Calculated properties

Within DFT-PBEsol, As2Ni in C2/c (+1% uniaxial strain along [001]) is found to have a lowest ω_opt(Γ) (< 0 if imaginary) of 37.86 cm-1.
Within MACE-MPA-0 (machine-learned potential), CdO in F-43m (+2% biaxial strain in the (110) plane, other dimensions held) is found to have a lowest ω_opt(Γ) (< 0 if imaginary) of 277.8 cm-1.
Within DFT-PBE, AlBi2Ga3P2 in Amm2 is found to have a lowest ω_opt(Γ) (< 0 if imaginary) of 29.61 cm-1.
Within DFT-PBE, K2PSbSn2 in P3m1 is found to have a lowest ω_opt(Γ) (< 0 if imaginary) of 35.57 cm-1.
Within r2SCAN+D4, chalcopyrite CuGaSe2 (+1.5% biaxial strain in the (001) plane) is found to have a lowest ω_opt(Γ) (< 0 if imaginary) of 64.04 cm-1.
Ba3Nb2O9Zr in P4/mmm was studied in MACE-MPA-0 (machine-learned potential), where its lowest ω_opt(Γ) (< 0 if imaginary) equals 60.10 cm-1.
AlCuIr in F-43m was studied in DFT (LDA), where its lowest ω_opt(Γ) (< 0 if imaginary) equals 193.1 cm-1.
CdI2-type HfSe2 was studied in optB88-vdW, where its lowest ω_opt(Γ) (< 0 if imaginary) equals 90.45 cm-1.
Within GFN1-xTB (tight binding), Al3AsP2 in P3m1 (+2.25% biaxial strain in the (10-10) plane, other dimensions held) is found to have a lowest ω_opt(Γ) (< 0 if imaginary) of 64.39 cm-1.
Within DFT-PBE, LiCuPbN2 in P-4m2 is found to have a lowest ω_opt(Γ) (< 0 if imaginary) of 38.98 cm-1.
Heusler GeLiPd2 was studied in PBE+rVV10L, where its lowest ω_opt(Γ) (< 0 if imaginary) equals 126.0 cm-1.
GaAlPSb in R3m (+1.5% biaxial strain in the (10-10) plane) was studied in PET-OMat-S (machine-learned potential), where its lowest ω_opt(Γ) (< 0 if imaginary) equals 70.01 cm-1.
Within PET-MAD-S 1.6 (machine-learned potential), hexagonal-diamond Ge (-0.5% uniaxial strain along [11-20]) is found to have a lowest ω_opt(Γ) (< 0 if imaginary) of 60.76 cm-1.
Within EAM (force field), hcp Cu in P6_3/mmc is found to have a lowest ω_opt(Γ) (< 0 if imaginary) of 108.6 cm-1.
Within DFT-PBEsol, K2NiF4-type Ba2O4Pb is found to have a lowest ω_opt(Γ) (< 0 if imaginary) of 68.24 cm-1 and a mean high-frequency relative permittivity of 5.137.
Within DFT-r2SCAN, orthorhombic Ca2Si in Pnma (+5.4% shear strain between [100] and [010]) is found to have a lowest ω_opt(Γ) (< 0 if imaginary) of 91.32 cm-1.
Within SevenNet-l3i5 (machine-learned potential), AgO3P in R-3c is found to have a lowest ω_opt(Γ) (< 0 if imaginary) of -445.2 cm-1.
Within PET-MAD-S 1.6+D3(BJ) (machine-learned potential), GeMg2N4Sn in Pc is found to have a lowest ω_opt(Γ) (< 0 if imaginary) of 133.9 cm-1.
LuNbO4 in Pmc2_1 was studied in MACE-MPA-0 (machine-learned potential), where its lowest ω_opt(Γ) (< 0 if imaginary) equals 77.98 cm-1.
Within RPBE, rutile NiF2 in P42/mnm (remark: not the ground state) is found to have a lowest ω_opt(Γ) (< 0 if imaginary) of 31.39 cm-1.
CoNiAl2 in P4/mmm (at 1.5 GPa) was studied in EAM (force field), where its lowest ω_opt(Γ) (< 0 if imaginary) equals 174.2 cm-1.
Within PET-OMat-S (machine-learned potential), FeSi-type CoSi is found to have a lowest ω_opt(Γ) (< 0 if imaginary) of 179.9 cm-1.
An atomically thin sheet of S2W (on the lattice of WSe2) was studied in MACE-MPA-0 (machine-learned potential), where its lowest ω_opt(Γ) (< 0 if imaginary) equals 239.7 cm-1.
Within DFT (LDA), KNa2PS4 in I-42m is found to have a lowest ω_opt(Γ) (< 0 if imaginary) of 61.35 cm-1.
ordered Cd0.5Hg0.5Se in P-4m2 (-3% biaxial strain in the (001) plane) was studied in DFT-PBE, where its lowest ω_opt(Γ) (< 0 if imaginary) equals 22.35 cm-1.
C2HfSi in P6_3mc was studied in DFT-PBEsol, where its lowest ω_opt(Γ) (< 0 if imaginary) equals 45.50 cm-1.
ClCs in Pm-3m (-4.5% biaxial strain in the (110) plane) was studied in MS2, where its lowest ω_opt(Γ) (< 0 if imaginary) equals 81.27 cm-1.
h-BN in P6_3/mmc (-1% biaxial strain in the (0001) plane) was studied in rev-vdW-DF2, where its lowest ω_opt(Γ) (< 0 if imaginary) equals 34.08 cm-1.
Within DFT (LDA), CrMnTi2 in Fm-3m is found to have a lowest ω_opt(Γ) (< 0 if imaginary) of 192.2 cm-1.
Sn2SbIn in Fm-3m was studied in PET-OMAD-S (machine-learned potential), where its lowest ω_opt(Γ) (< 0 if imaginary) equals 74.25 cm-1.
As measured, unstrained AlN (P63mc) has an electronic permittivity of 4.6. AlN (+1.5% biaxial strain in the (0001) plane) was studied in DFT-PBE, where its lowest ω_opt(Γ) (< 0 if imaginary) equals 241.9 cm-1 and its mean high-frequency relative permittivity equals 4.585.
Se in P3_121 (-1% uniaxial strain along [0001]) was studied in optB88-vdW, where its lowest ω_opt(Γ) (< 0 if imaginary) equals 115.2 cm-1.